DFT results

BPSG with an atomic ratio B:P:Si = 3:2:14 (modeled as Si₂₈B₆P₄O₇₅), reaction P-O + H2O → P-OH + H-O of one molecule with one P-O bond, one reaction site chosen for a low transition state: 1.58 Å bond, attacked P 4-fold coordinated by O, leaving O linked to 1 P and 1 Si at 131° from the bond by transition-state theory on r2SCAN+rVV10 (remark: not checked against measurements; the glass is a bond-switching model; other bonds change too; the highest of 3 saddles; the H passes by way of another atom; rough, as the saddle's unstable mode wasn't resolved; a higher saddle may lie on the way; no tunnelling or back reaction) → log10 of the rate per bond in s⁻¹ (in equilibrium with the gas at 1 bar, 400 °C) -1.0, log10 of the rate per bond in s⁻¹ (in equilibrium with the gas at 1 bar, 900 °C) 1.5